Simulation summary

When a defect pair of an O self-interstitial and a Zr-on-Hf substitution in monoclinic hafnium oxide (defect charge 0, O site with CN = 3, host d(O–Hf) = 2.04–2.14 Å) is calculated with r2SCAN (remark: such values missed their lab check, which had only other elements; the frozen core may make Hf's shifts 10 to 20% too large), the initial-state Hf 4f core-level binding energy shift relative to the pristine crystal for an atom 2.7 Å from the defect center is 0.27 eV and the initial-state Hf 4f core-level binding energy shift relative to the pristine crystal for an atom 3.1 Å from the defect center is 0.20 eV. When coherently strained Os on Rh(100) is calculated with r2SCAN+rVV10, the lattice mismatch strain of the film against fcc (100) at the same volume per atom (positive if the film is stretched) is -0.8 %. We ran r2SCAN on niobium-doped β-Ga2O3 (C2/m) at a doping level of 9.5×10²⁰ cm⁻³ (2.5% of the gallium sites) (periodic array of neutral dopants, site beside 6 O, at the undoped r2SCAN lattice, site symmetry m) (remark: not checked against measurements) and found that its average distance from Nb to its nearest neighbors is 2.070 Å, its smallest first-neighbour distance around niobium is 1.979 Å, its maximum Nb–ligand bond length is 2.158 Å, its off-site displacement of the niobium atom is 0.05 Å, its magnetic moment per dopant atom is 1.23 μB and its average first-shell distance around the replaced atom in the undoped lattice is 1.998 Å. We ran HSE06 on the Mg interstitial in α-tin monoxide and found that its minimum Mg–O interatomic distance in charge state +2 is 1.97 Å, its minimum Mg–O interatomic distance in charge state +1 is 1.99 Å and its minimum Mg–O interatomic distance in charge state 0 is 2.00 Å. We ran r2SCAN on an In atom (bonded to 6 O; 3.45 Å from the defect) at interstitial H (charge -1; as a hydroxyl; nearest metals Zn at 2.3 Å, Zn at 2.5 Å, In at 2.6 Å, In at 2.6 Å and In at 2.9 Å) in amorphous mixed oxide of indium, gallium and zinc in the atomic proportions 3:1:2 (remark: such values missed their lab check, which had only other elements; a learned potential made the glass; it may ionize in a larger cell; metals trap two of the electrons, and in HSE06 such forms are almost never as stable as charge +1) and found that its C_Q (e²qQ/h) of ¹¹⁵In is -193 MHz and its asymmetry η_Q of the quadrupole coupling tensor is 0.56. When a Si dangling bond (backed by three Si, a centre of the Pb family) near the interface of HfO2/SiO2/Si(110) (depth 0.9 Å in the Si, lower (110) face against SiO2, interface 4) is calculated with HISS (remark: one site in one model; shallow levels aren't counted), the equilibrium charge state at E_F = E_VBM of Si is 1 e and the most stable charge state for a Fermi level at the Si conduction-band edge is -1 e. We ran HSE06 + Boltzmann transport with a constant mean free path on YPt2Si (space group Pnma) (r2SCAN-relaxed structure, c < b < a) (remark: not checked against measurements) and found that its orbital contribution to the transverse MR ratio (3-axis avg., B·λ = 100 T·nm) is 1.7 %, its orbital contribution to the transverse MR ratio (3-axis avg., B·λ = 1000 T·nm) is 51 %, its longitudinal orbital MR ratio [ρ(B) − ρ(0)]/ρ(0) at Bℓ = 100 T nm, three-axis mean is 1.1 % and its longitudinal orbital MR ratio [ρ(B) − ρ(0)]/ρ(0) at Bℓ = 1000 T nm, three-axis mean is 25 %. When a C atom (in CH3AlCl; bonded to 3 H and Al) of reacted AlMe2Cl (split into CH3AlCl (on O) and CH3 (on O)) on clean amorphous InGaZnO4 surface (adsorbed at an areal density of 0.86/nm²) is calculated with r2SCAN ΔSCF on r2SCAN+rVV10 geometries (remark: its lab check passed, but had no case like this; one small patch, and a learned potential made the glass; other products may be lower), the C 1s binding energy (referenced to the vacuum level of the adsorbate-free surface, calibrated to one measured line) is 289.38 eV. We ran transition-state theory on HSE06-D3(BJ)//r2SCAN+rVV10 on the reaction Si-H* + ZrCl4 → Si-Cl* + ZrHCl3 (ligand's swap with surface hydrogen) on H-terminated Si(100)-(2×1) with one H per dimer atom (slab area 1.18 nm² per cell) (remark: not checked against measurements; the products lie above the transition state) and found that its log10 of the first-order rate constant in s⁻¹ for barrier crossing from the adsorbed state at 300 °C is 2.6 and its log10 of the first-order rate constant in s⁻¹ for barrier crossing from the adsorbed state at 400 °C is 4.0. When a defect pair of an O self-interstitial and a Ge-on-Si substitution in quartz (silica) (space group P3221) (charge -1, spin 1/2, about C1 symmetry, nucleus: O with 1 Si at 1.70 Å and 1 Ge at 1.91 Å, part of the defect and with the most spin) is calculated with HSE06, the ¹⁷O principal hyperfine coupling constant (smallest in magnitude) is 81.4 MHz, the ¹⁷O HFC principal value A_ii (second largest in magnitude) is 82.6 MHz, the largest-magnitude principal value of the ¹⁷O hyperfine tensor is -194 MHz and the core correction A_1c to the ¹⁷O Fermi-contact hyperfine coupling is 79.2 MHz. We ran RPBE ΔSCF on r2SCAN+rVV10 geometries on an F atom (bonded to Si of the surface) of reacted SiF4 (split into F3Si (on Co) and F (on Si)) on clean Si-Co-Si trilayer-terminated CoSi2(111) (adsorbed at an areal density of 0.91/nm²) (remark: its lab check passed, but had no case like this; other products may be lower) and found that its F 1s binding energy (referenced to the Fermi level, calibrated to one measured line) is 684.38 eV. We ran HSE06 on r2SCAN+rVV10 geometries on zinc blende AlN with Yb on 4.17% of the cation sites (stress-free, one quasi-random Al46Yb2N48 cell) (remark: this method missed its lab check; 4f levels left out) and found that its calculated E_gap (counting any defect levels) is 4.5 eV. When the symmetric Σ59 [1-10] (553) tilt grain boundary of fcc-Al is calculated with PBEsol (remark: not checked against measurements), the work of separation of the interface is 1.65 J m-2. When O-site vacancy in 2:1 Ga:Zn amorphous oxide (cation atomic ratio) (mean over samples) is calculated with HSE06 (relaxed in HSE06) (remark: a learned potential made the glass; not checked against measurements; the RPA puts such levels lower in energy), the thermodynamic (+2/0) level measured downwards from the conduction band minimum, with the site optimized separately for each charge state is 0.32 eV. We ran ωB97M-V//ωB97X-D3(BJ) on the gas-phase ion-pair formation e⁻ + iPr-amd → CH3CNCH(CH3)2⁺ + NiPr⁻ + e⁻ (parent molecule: the neutral radical of the N,N'-diisopropylacetamidinato ligand) (remark: not checked against measurements) and found that its minimum energy thermochemically required for the reaction at 0 K is 8.60 eV. When C on Si's site next to Ge on Si's site in β-Si3N4 (space group P63/m) (charge 0, Cs symmetry, local vibrational mode: the 2nd highest of 4, in a phonon gap) is calculated with HSE06 at r2SCAN's lattice (remark: its lab check passed, but had no case like this), the harmonic frequency is 829 cm^-1.